{"compound": "La4P3F", "space_group": "Cmmm", "method": "r2SCAN+rVV10", "ρ × λ (worst axis) [×10⁻¹⁶ Ω m²]": 26.7}
{"compound": "Al2CuMnRh2Ti2", "space_group": "P-4m2, No. 115", "method": "r2SCAN", "elastic stiffness constant C11 [GPa]": 337, "elastic stiffness constant C12 [GPa]": 107, "elastic stiffness constant C13 [GPa]": 139, "elastic stiffness constant C33 [GPa]": 291, "elastic stiffness constant C44 [GPa]": 115, "elastic stiffness constant C66 [GPa]": 88.9}